Y2VIr3 (R-3m, #166) | PBEsol + SOC | Fermi velocity vF (rms) 0.41 ×10⁶ m/s | logarithmic moment ωln of the Eliashberg function 18 meV | λ-weighted rms phonon frequency √⟨ω²⟩ 21 meV | λ⟨ω²⟩ 150 meV² | phonon energy ħω where cumulative λ(ω) reaches λ/2 18 meV | highest phonon energy ħω_max 35 meV
Gd3NiAlS7 (P63, #173) | r2SCAN (remark: without LO-TO splitting) | highest Γ-point phonon frequency 483 1/cm
dysprosium oxide telluride (Dy2O2Te) (I4/mmm, #139), electrons as charge carriers | r2SCAN + SOC (remark: The undoped crystal's own electrons and holes change the coefficient by 10 μV/K or more up to 10¹⁸ per cm³ at 900 K, and the second set's often at heavier doping and lower temperature too. Those values hang on the gap, and on giving electrons and holes the same relaxation time. r2SCAN usually makes a gap too narrow. In the DFT code and without spin-orbit coupling, HSE06 gives these bands a gap of 1.68 eV) | Seebeck coefficient at 600 K and a carrier concentration of 1e+18 cm⁻³ -691 μV K⁻¹ | Seebeck coefficient at 600 K and a carrier concentration of 1e+19 cm⁻³ -492 μV K⁻¹ | Seebeck coefficient at 600 K and a carrier concentration of 1e+20 cm⁻³ -294 μV K⁻¹ | Seebeck coefficient at 600 K and a carrier concentration of 1e+21 cm⁻³ -97 μV K⁻¹
Ba2CaAl2P4 (C2/m, #12), temperature: 600 K | r2SCAN+rVV10 | intragranular κ_lat along the a axis (grain size 100 nm) 1.3 W m⁻¹ K⁻¹ | intragrain lattice thermal conductivity along b for a grain size of 100 nm 2.3 W m⁻¹ K⁻¹ | lattice thermal conductivity κL of an individual 100 nm crystallite along the c axis 0.94 W m⁻¹ K⁻¹
double perovskite NaNd2IrO6 | r2SCAN | highest lattice vibrational frequency 685 1/cm | ⟨ωph⟩ 319 1/cm | Debye temperature from the mean lattice vibrational frequency 612 K | maximum phonon gap width Δω_max 40 1/cm | zero-point vibrational energy (ZPVE) 59.3 meV per atom | constant-volume specific heat (Cv, 298 K) 0.333 kJ/(kg K)
caesium nickel fluoride (CsNiF3) (R-3m, #166) | r2SCAN+U (remark: without LO-TO splitting) | highest Γ-point phonon frequency 459 1/cm
alpha-tristrontium phosphate | r2SCAN | average linear thermal expansion coefficient at 100 K 11.1 ×10⁻⁶ K⁻¹ | average linear thermal expansion coefficient at 200 K 14.5 ×10⁻⁶ K⁻¹ | average linear thermal expansion coefficient at 300 K 15.7 ×10⁻⁶ K⁻¹ | average linear thermal expansion coefficient at 400 K 16.3 ×10⁻⁶ K⁻¹ | average linear thermal expansion coefficient at 500 K 16.7 ×10⁻⁶ K⁻¹ | average linear thermal expansion coefficient at 700 K 17.1 ×10⁻⁶ K⁻¹
ordered Ga0.5Al0.5P (P-4m2, #115), electrons as charge carriers | r2SCAN + SOC | Seebeck coefficient at 900 K and a carrier concentration of 1e+18 cm⁻³ -675 μV K⁻¹ | Seebeck coefficient at 900 K and a carrier concentration of 1e+19 cm⁻³ -477 μV K⁻¹ | Seebeck coefficient at 900 K and a carrier concentration of 1e+20 cm⁻³ -283 μV K⁻¹ | Seebeck coefficient at 900 K and a carrier concentration of 1e+21 cm⁻³ -121 μV K⁻¹
BaMnTeO6 (P312, #149) | r2SCAN+U | mean Ba on-site force constant 87 N/m | mean Mn on-site force constant 479 N/m | mean Te on-site force constant 724 N/m | mean O on-site force constant 233 N/m
Cu2Mn3O8 (C2/m, #12) | r2SCAN+U | rms displacement of O along the a axis at 298 K 0.073 Å | √⟨u_b²⟩ of O at 298 K 0.066 Å | u_rms,∥c(O, 298 K) 0.071 Å
trinickel phosphide (Ni3P) (I-4, #82), temperature: 300 K | r2SCAN (remark: metallic, and in good metals electrons carry most of the heat; the lattice part leaves out scattering by electrons, so may be too high) | phonon thermal conductivity along the a axis 2.9 W m⁻¹ K⁻¹ | κL,b 2.9 W m⁻¹ K⁻¹ | lattice thermal conductivity along the c axis 2.9 W m⁻¹ K⁻¹
Y3Au3Bi4 (I-43d, #220) | r2SCAN+rVV10 and r2SCAN | peak electromechanical coupling k² of the shear thickness mode 4.3 % | largest thin-film piezoelectric coefficient e31,f 0.88 C m⁻² | largest energy harvesting figure of merit e31,f²/ε 2.3 GPa
BaPd(PO4)2 (C2/m, #12), hole carriers | r2SCAN + SOC (remark: The undoped crystal's own electrons and holes change the coefficient by 10 μV/K or more up to 10¹⁸ per cm³ at 900 K, and the second set's often at heavier doping and lower temperature too. Those values hang on the gap, and on giving electrons and holes the same relaxation time. r2SCAN usually makes a gap too narrow. HSE06 gives these bands a gap of 2.62 eV) | maximum PF/τ at 300 K 9.2 ×10¹⁰ W/(m K² s) | maximum PF/τ at 600 K 17 ×10¹⁰ W/(m K² s) | maximum PF/τ at 900 K 22 ×10¹⁰ W/(m K² s)
Mg7NiSi4O16 (P-1), at 600 K | r2SCAN+U | intragranular κ_lat along the a axis (grain size 100 nm) 5.2 W m⁻¹ K⁻¹ | intragrain lattice thermal conductivity along b for a grain size of 100 nm 4.6 W m⁻¹ K⁻¹ | lattice thermal conductivity κL of an individual 100 nm crystallite along the c axis 2.5 W m⁻¹ K⁻¹
potassium metaperiodate (KIO4) (I41/a, #88) | r2SCAN (remark: without LO-TO splitting) | highest Γ-point phonon frequency 859 1/cm
BaGa(BO3)F2 (P63/m, #176) | r2SCAN | percent change in lattice parameter a per 1% change in volume 0.19 | per cent change in c-axis length for a unit-cell volume change of 1 per cent 0.62